Zr-Au-Al compound ZrAu₂Al [Immm, No. 71] by PET-OMAD-S (machine-learned potential) => V/N 17.7 Å³/atom
Nb8Ni3Ru [C2/m] by PBEsol => θD from the mean sound velocity 328.2 K
Li₃PTe₄ [I-43m, No. 217] by HSE06 => calculated band gap Eg 0.00 eV
Al2SnGeSe3S [Cm] by LDA (remark: doubtful: the cell and its end members may not have kept one structure) => E_mix (ref. Al₂Sn₂Se₃S and Al₂Ge₂Se₃S, both Fmm2) -3.330 meV per atom
HgF₂ (mercuric fluoride) [Pnma, No. 62], +2% strain applied along the [100] axis by DD-r2SCANH => calculated band gap Eg 4.06 eV
SrSn₂SbAs [C2/m, No. 12] by HSE06 => E_f -0.51 eV/atom
Li₇O₂Cl₃ [I4/mmm, No. 139], at a pressure of 6 GPa by PBEsol => V/N 11.1 Å³/atom
Rh-Ni-Cu compound RhNiCu₂ [Fm-3m, No. 225] by PET-OMat-S (machine-learned potential) => lowest zone-centre optic mode frequency (negative when imaginary) 157.1 cm^-1